According to DFT (PBEsol), a neutral Si vacancy in Ge3Si3N8 [R3] (28-atom cell) has an average displacement of first-nearest-neighbor atoms away from the defect site of 0.152 Å and a maximum atomic displacement in the host lattice of 0.280 Å.
At the DFT (PBEsol) level, a neutral O vacancy (site 4 of 4) in HfTiO4 [P21] (24-atom cell) shows an average displacement of first-nearest-neighbor atoms away from the defect site of 0.021 Å and a maximum atomic displacement in the host lattice of 0.120 Å.
According to DFT (PBEsol), a neutral Ti vacancy (V<sub>Ti</sub>) (site 1 of 2) in monoclinic La<sub>2</sub>O<sub>9</sub>SiTi<sub>2</sub> [#12] (cell size N<sub>atoms</sub> = 28) has an average displacement of first-nearest-neighbor atoms away from the defect site of 0.193 Å and a maximum atomic displacement in the host lattice of 0.318 Å.
At the DFT (PBEsol) level, a neutral Ta vacancy (V<sub>Ta</sub>) in orthorhombic N<sub>3</sub>Nb<sub>2</sub>Ta [#38] (cell size N<sub>atoms</sub> = 30) shows an average displacement of first-nearest-neighbor atoms away from the defect site of 0.130 Å and a maximum atomic displacement in the host lattice of 0.151 Å.
According to DFT (r2SCAN), a neutral Pt vacancy (V<sub>Pt</sub>) in cubic Pt<sub>2</sub>Th [#227] (cell size N<sub>atoms</sub> = 24) has an average displacement of first-nearest-neighbor atoms away from the defect site of -0.098 Å and a maximum atomic displacement in the host lattice of 0.116 Å.
At the DFT (PBE) level, neutral Hf on the Zr site (Hf<sub>Zr</sub>) in tetragonal HfO<sub>8</sub>TiZr<sub>2</sub> [#111] (cell size N<sub>atoms</sub> = 24) shows an average displacement of first-nearest-neighbor atoms away from the defect site of -0.014 Å and a maximum atomic displacement in the host lattice of 0.019 Å.
According to r2SCAN+D3(BJ), a neutral S vacancy (site 3 of 3) in PdTa2S3Se3 [Cm] (27-atom cell) has an average displacement of first-nearest-neighbor atoms away from the defect site of -0.014 Å and a maximum atomic displacement in the host lattice of 0.305 Å.
At the DFT (PBE) level, a neutral As-on-Sb antisite in CuPt-ordered Ga2AsSb [R3m] (28-atom cell) shows an average displacement of first-nearest-neighbor atoms away from the defect site of -0.133 Å and a maximum atomic displacement in the host lattice of 0.137 Å.
At the DFT (r2SCAN) level, a neutral Sc vacancy (V<sub>Sc</sub>) in orthorhombic InN<sub>2</sub>Sc [#31] (cell size N<sub>atoms</sub> = 32) shows an average displacement of first-nearest-neighbor atoms away from the defect site of 0.284 Å and a maximum atomic displacement in the host lattice of 0.327 Å.
At the DFT (r2SCAN) level, a neutral Si vacancy (V<sub>Si</sub>) (site 1 of 2) in hR6-CaSi<sub>2</sub> (cell size N<sub>atoms</sub> = 24) shows an average displacement of first-nearest-neighbor atoms away from the defect site of -0.353 Å and a maximum atomic displacement in the host lattice of 0.399 Å.
According to DFT (PBEsol), a neutral O vacancy (V<sub>O</sub>) (site 3 of 6) in orthorhombic Hf<sub>3</sub>O<sub>8</sub>Zr [#38] (cell size N<sub>atoms</sub> = 24) has an average displacement of first-nearest-neighbor atoms away from the defect site of -0.066 Å and a maximum atomic displacement in the host lattice of 0.083 Å.
At the DFT (PBE) level, neutral In on the P site (In<sub>P</sub>) (next to 3 Al and 1 In) in trigonal Al<sub>2</sub>InP<sub>3</sub> [#156] (cell size N<sub>atoms</sub> = 24) shows an average displacement of first-nearest-neighbor atoms away from the defect site of 0.210 Å and a maximum atomic displacement in the host lattice of 0.218 Å.
At the DFT (PBE) level, neutral Zn on the Ge site (Zn<sub>Ge</sub>) in rhombohedral CaCdGe<sub>2</sub>Zn<sub>4</sub> [#166] (cell size N<sub>atoms</sub> = 32) shows an average displacement of first-nearest-neighbor atoms away from the defect site of 0.120 Å and a maximum atomic displacement in the host lattice of 0.405 Å.
According to PBE+D3(BJ), a neutral Hf vacancy (V<sub>Hf</sub>) (next to 2 S and 4 Se) in monoclinic HfSSe [#10] (cell size N<sub>atoms</sub> = 24) has an average displacement of first-nearest-neighbor atoms away from the defect site of -0.063 Å and a maximum atomic displacement in the host lattice of 0.183 Å.
According to DFT (PBEsol), a neutral C vacancy (V<sub>C</sub>) in rock-salt CHf [#225] (cell size N<sub>atoms</sub> = 32) has an average displacement of first-nearest-neighbor atoms away from the defect site of 0.075 Å and a maximum atomic displacement in the host lattice of 0.075 Å.
According to DFT (r2SCAN), a neutral Ge vacancy (V<sub>Ge</sub>) in hexagonal Ge<sub>2</sub>Ir<sub>3</sub>La [#191] (cell size N<sub>atoms</sub> = 36) has an average displacement of first-nearest-neighbor atoms away from the defect site of -0.007 Å and a maximum atomic displacement in the host lattice of 0.108 Å.
At the DFT (r2SCAN) level, neutral Al on the B site (Al<sub>B</sub>) (site 3 of 4) in monoclinic AlB<sub>4</sub>NSb<sub>4</sub> [#8] (cell size N<sub>atoms</sub> = 30) shows an average displacement of first-nearest-neighbor atoms away from the defect site of 0.232 Å and a maximum atomic displacement in the host lattice of 0.255 Å.
At the PBE+D3(BJ) level, a neutral Mo vacancy (V<sub>Mo</sub>) (next to 6 Se) in trigonal Mo<sub>2</sub>SSe<sub>3</sub> [#156] (24-atom simulation cell, -1% equibiaxial strain parallel to (0001)) shows an average displacement of first-nearest-neighbor atoms away from the defect site of -0.090 Å and a maximum atomic displacement in the host lattice of 0.098 Å.
At the DFT (r2SCAN) level, a neutral Al vacancy (V<sub>Al</sub>) in trigonal AlCHfNb [#164] (cell size N<sub>atoms</sub> = 32) shows an average displacement of first-nearest-neighbor atoms away from the defect site of -0.008 Å and a maximum atomic displacement in the host lattice of 0.092 Å.
According to DFT (PBEsol), a neutral Al vacancy (site 2 of 2) in MgAl3B8 [Pmmm] (48-atom cell) has an average displacement of first-nearest-neighbor atoms away from the defect site of 0.009 Å and a maximum atomic displacement in the host lattice of 0.098 Å.
According to DFT (r2SCAN), a neutral Ti vacancy (Vac<sub>Ti</sub>) (site 1 of 2) in monoclinic HfO<sub>8</sub>Ti<sub>2</sub>V [#6] (cell size N<sub>atoms</sub> = 24) has an average displacement of first-nearest-neighbor atoms away from the defect site of 0.192 Å and a maximum atomic displacement in the host lattice of 0.431 Å.
At the DFT (PBE) level, a neutral Ru-on-Ni antisite in RuNiAl2 [P4/mmm] (32-atom cell) shows an average displacement of first-nearest-neighbor atoms away from the defect site of 0.007 Å and a maximum atomic displacement in the host lattice of 0.080 Å.
At the DFT (r2SCAN) level, a neutral Sb vacancy in La5Sb3 [P63/mcm] (32-atom cell) shows an average displacement of first-nearest-neighbor atoms away from the defect site of 0.029 Å and a maximum atomic displacement in the host lattice of 0.115 Å.
According to DFT (PBEsol), a neutral Sr vacancy in Sr2HfRuO6 [I4/m] (30-atom cell) has an average displacement of first-nearest-neighbor atoms away from the defect site of 0.041 Å and a maximum atomic displacement in the host lattice of 0.326 Å.